Simulation summary

Calculations on Na3InCl6 in R-3 with DFT-PBEsol yield a direction-averaged optical dielectric constant of 2.816, a zero-frequency electronic refractive index (directional average) of 1.678 and a linear birefringence (e-ray index minus o-ray index) of 0.048.

Calculations on scandium lutetium tantalum oxide (ScLu2TaO7) in Cmcm with DFT-r2SCAN yield a direction-averaged optical dielectric constant of 4.602 and a zero-frequency electronic refractive index (directional average) of 2.145.

Calculations on lithium lanthanum rhodium oxide (Li2LaRhO4) in P2/m with DFT-PBEsol (remark: doubtful) yield a direction-averaged optical dielectric constant of 6.237 and a zero-frequency electronic refractive index (directional average) of 2.497.

With DFT (LDA), we obtain for magnesium cadmium oxide (Mg3CdO4) in Pmmm (ε_[100] = +0.75%, uniaxial) a direction-averaged optical dielectric constant of 3.880 and a zero-frequency electronic refractive index (directional average) of 1.970.

Calculations on strontium calcium oxide (SrCaO2) in P-4m2 with DFT-r2SCAN yield a direction-averaged optical dielectric constant of 3.137, a zero-frequency electronic refractive index (directional average) of 1.771 and a linear birefringence (e-ray index minus o-ray index) of 0.004.

Calculations on Sr2SiN2F2 in P-3m1 with DFT (LDA) yield a direction-averaged optical dielectric constant of 3.335 and a zero-frequency electronic refractive index (directional average) of 1.826.

Calculations on CdMgCa2Sr2As2Sb2 in Cm with DFT-PBEsol (remark: doubtful) yield a direction-averaged optical dielectric constant of 10.79 and a zero-frequency electronic refractive index (directional average) of 3.284.

Calculations on Al2Be2Si2P5N in P1 (ε_[100] = -3.6%, uniaxial) with DFT-PBEsol (remark: doubtful) yield a direction-averaged optical dielectric constant of 10.19 and a zero-frequency electronic refractive index (directional average) of 3.192.

With DFT-PBEsol, we obtain for sodium indium selenide (NaInSe2) in P-3m1 (-3% biaxial (0001) strain at constant perpendicular cell length) (remark: doubtful) a direction-averaged optical dielectric constant of 7.671 and a zero-frequency electronic refractive index (directional average) of 2.770.

With DFT-PBEsol, we obtain for Mg2CdHgSe4 in Pm (+1% biaxial strain in the (100) plane) (remark: doubtful) a direction-averaged optical dielectric constant of 6.504 and a zero-frequency electronic refractive index (directional average) of 2.550.

With SOGGA, we obtain for AlSiP in Cm (remark: doubtful) a direction-averaged optical dielectric constant of 10.44 and a zero-frequency electronic refractive index (directional average) of 3.230.

Calculations on In3Tl2Br3I2 in C2/m with DFT-PBEsol (remark: doubtful) yield a direction-averaged optical dielectric constant of 6.800 and a zero-frequency electronic refractive index (directional average) of 2.608.

Calculations on Ba2NF in R-3m (P = 8 GPa) with DFT-PBEsol (remark: doubtful) yield a direction-averaged optical dielectric constant of 5.884 and a zero-frequency electronic refractive index (directional average) of 2.426.

With EV93, we obtain for SrHN in Cmcm a direction-averaged optical dielectric constant of 4.016 and a zero-frequency electronic refractive index (directional average) of 2.004.

Calculations on Sr3Ba3AsP2Br3 in Cm with DFT-PBEsol (remark: doubtful) yield a direction-averaged optical dielectric constant of 5.977 and a zero-frequency electronic refractive index (directional average) of 2.445.

With DFT-PBEsol, we obtain for barium strontium vanadium oxide (BaSr2V2O8) in R3m a direction-averaged optical dielectric constant of 3.954, a zero-frequency electronic refractive index (directional average) of 1.988 and a linear birefringence (e-ray index minus o-ray index) of 0.022.

With HLE16, we obtain for francium calcium zinc iodide (Fr2CaZnI6) in P-3m1 a direction-averaged optical dielectric constant of 2.959, a zero-frequency electronic refractive index (directional average) of 1.720 and a linear birefringence (e-ray index minus o-ray index) of 0.039.

With DFT-PBEsol, we obtain for barium strontium oxide (BaSrO4) in Pmmm (superlattice, 1/1 stacking) a direction-averaged optical dielectric constant of 3.390 and a zero-frequency electronic refractive index (directional average) of 1.841.

Calculations on sodium lithium oxide (NaLi5O6) in Cm with r2SCAN+D3(BJ) yield a direction-averaged optical dielectric constant of 2.627 and a zero-frequency electronic refractive index (directional average) of 1.621.

Calculations on RbAuSe2O8 in P-1 with r2SCAN+D4 yield a direction-averaged optical dielectric constant of 3.216 and a zero-frequency electronic refractive index (directional average) of 1.793.

Calculations on K4IBrCl2F4 in Amm2 with GAM yield a direction-averaged optical dielectric constant of 2.602 and a zero-frequency electronic refractive index (directional average) of 1.613.

With DFT-r2SCAN, we obtain for potassium lithium zirconium telluride (K2Li2ZrTe4) in C222 a direction-averaged optical dielectric constant of 4.573 and a zero-frequency electronic refractive index (directional average) of 2.139.

With DFT (LDA), we obtain for Mg2SiGeAs4 in I-4 (remark: doubtful) a direction-averaged optical dielectric constant of 11.15 and a zero-frequency electronic refractive index (directional average) of 3.339.

Calculations on zincblende ZnTe (+1.5% shear, axes [001] and [110]) with PBEsol+U (remark: doubtful) yield a direction-averaged optical dielectric constant of 8.852 and a zero-frequency electronic refractive index (directional average) of 2.975. Measurements on unstrained ZnTe (sphalerite, F-43m) find an electronic permittivity of 7.28. Measurements on unstrained ZnTe (zincblende, F-43m) find a refractive index of 2.8 (at 1030 nm).